{"formula": "ordered Cs0.5Rb0.5O", "sg": "C2221", "xc": "DFT (r2SCAN)", "electron effective mass [electron masses]": 1.13}
{"formula": "Sn2PtS6", "sg": "C2/m", "xc": "OFR2", "electron effective mass [electron masses]": 0.45}
{"formula": "BaCaW2O8", "sg": "I-4", "xc": "DFT (r2SCAN)", "remark": "doubtful", "electron effective mass [electron masses]": 2.19}
{"formula": "Li2CdGeS2Se2", "sg": "C2", "xc": "optB88-vdW", "electron effective mass [electron masses]": 0.20}
{"formula": "Sc3GaAl2N6", "sg": "P-3m1", "xc": "DFT (r2SCAN)", "electron effective mass [electron masses]": 0.43}
{"formula": "Mg2CdTe2Se", "sg": "Cmc21", "xc": "DFT (PBEsol)", "electron effective mass [electron masses]": 0.15}
{"formula": "Sn3PtS3Se5", "sg": "P3m1", "xc": "r2SCAN+rVV10", "electron effective mass [electron masses]": 0.49}
{"formula": "PtCuPS2", "sg": "Cmc21", "xc": "mTASK", "remark": "doubtful", "electron effective mass [electron masses]": 1.16}
{"formula": "Sr6GeO8", "sg": "Fm-3m", "xc": "r2SCAN+D3(BJ)-ATM", "electron effective mass [electron masses]": 0.40}
{"formula": "GaNbF6", "sg": "Fm-3m", "xc": "DFT (PBEsol)", "remark": "doubtful", "electron effective mass [electron masses]": 5.79}
{"formula": "ZnSiAsSb", "sg": "Cc", "xc": "DFT (r2SCAN)", "remark": "doubtful", "electron effective mass [electron masses]": 0.17}
{"formula": "YMoN3", "sg": "Cmcm", "xc": "DFT (r2SCAN)", "electron effective mass [electron masses]": 0.86}
{"formula": "Ba3SiS4O", "sg": "R3m", "xc": "DFT (PBEsol)", "electron effective mass [electron masses]": 0.71}
{"formula": "Au2CdSiSe2Te2", "sg": "Fmm2", "xc": "MGGAC", "electron effective mass [electron masses]": 0.09}
{"formula": "Lu4S4TeSe", "sg": "C2/m", "xc": "MGGAC", "electron effective mass [electron masses]": 0.42}
{"formula": "Ba4SnSiO8", "sg": "Pm", "xc": "r2SCAN+rVV10", "electron effective mass [electron masses]": 0.57}
{"formula": "Ca2Zn3O5", "sg": "R-3m", "xc": "BLYP", "electron effective mass [electron masses]": 0.31}
{"formula": "LiLa2AuO2Te2", "sg": "P-4m2", "xc": "DFT (PBEsol)", "remark": "doubtful: two programs disagree under PBEsol", "electron effective mass [electron masses]": 0.26}
{"formula": "Sr2IrH5", "sg": "I4mm", "xc": "mBEEF", "electron effective mass [electron masses]": 0.85}
{"formula": "TaNb2S6H3", "sg": "Cm", "xc": "rVV10", "remark": "doubtful", "electron effective mass [electron masses]": 0.66}
{"formula": "BiGaO3", "sg": "Cm", "xc": "r2SCAN+D3(BJ)-ATM", "electron effective mass [electron masses]": 0.38}
{"formula": "CoSbS4", "sg": "C2/m", "xc": "LMBJ", "electron effective mass [electron masses]": 0.86}
{"formula": "YInS2", "sg": "R-3m", "xc": "DFT (LDA)", "remark": "doubtful", "electron effective mass [electron masses]": 0.67}
{"formula": "La2SH4", "sg": "R-3m", "xc": "TM", "electron effective mass [electron masses]": 0.70}
{"formula": "CsK3Pb4O6", "sg": "R3", "xc": "DFT (r2SCAN)", "electron effective mass [electron masses]": 0.52}
{"formula": "NaMgVO4", "sg": "Cmcm", "xc": "DFT (PBEsol)", "remark": "doubtful", "electron effective mass [electron masses]": 5.32}
{"formula": "ordered PbSe0.5S1.5", "sg": "Pm", "xc": "GLLB-SC", "electron effective mass [electron masses]": 0.68}
{"formula": "Al3BSbAs3", "sg": "Amm2", "xc": "mBJ", "remark": "doubtful", "electron effective mass [electron masses]": 0.27}
{"formula": "GaVO4 (gallium orthovanadate)", "sg": "I-4", "xc": "DFT (PBEsol)", "electron effective mass [electron masses]": 2.35}
{"formula": "RbClF2", "sg": "R-3m", "xc": "DFT (LDA)", "electron effective mass [electron masses]": 1.32}
{"formula": "Mg2Ga2Se3Te2", "sg": "P-3m1", "xc": "PBEsol+D3", "electron effective mass [electron masses]": 0.26}
{"formula": "PbCd3Zn2Se6", "sg": "Cm", "xc": "WC", "electron effective mass [electron masses]": 0.26}